DFT results

Crystal & Symmetry & Case & Theory & Remark & Result & experiment \\
\hline
Ti-Ir-Cu compound Ti$_{4}$IrCu$_{3}$ & #123 & - & DFT-PBEsol & - & computed band gap 0.00 eV & - \\
In$_{3}$P$_{2}$As & #119 & - & GFN1-xTB (tight binding) & without LO-TO splitting & highest zone-center phonon frequency 339 cm-1 & - \\
SnSiO4 & P2 & - & GLLB-SC & - & computed band gap 5.57 eV & - \\
wurtzite ZnTe & - & - & bond-order (force field) & - & shear modulus (Hill average) 21.46 GPa; Young's modulus (Hill average) 57.41 GPa; elastic constant C11 87.88 GPa; elastic constant C12 45.99 GPa; elastic constant C13 41.01 GPa; elastic constant C33 97.66 GPa & ZnTe (F-43m): shear modulus = 23.5 GPa, Young's modulus = 61.1 GPa \\
hafnium zirconium oxide (HfZr$_{3}$O$_{8}$) & #121 & at 12 GPa & HSE06@PBE & - & computed band gap 6.12 eV & - \\
cesium silver nickel fluoride (Cs$_{2}$AgNi$_{3}$F$_{12}$) & #166 & - & DFT (r2SCAN) & - & net magnetic moment 0.17 μB/atom & - \\
CSn$_{9}$ & #82 & - & DFT (r2SCAN) & - & volume 30.3 Å³/atom & - \\
Ti5HfCN5 & P3m1 & - & DFT-PBE & - & density of states within about 0.4 eV of the Fermi level 0.367 states/eV per atom & - \\